r2SCAN+rVV10 gives CaBaTe₂ in R3̄m an E_form of -2.0 eV atom⁻¹.
DFT-PBEsol gives RuSmGe in P4/nmm an E_form of -0.7 eV atom⁻¹.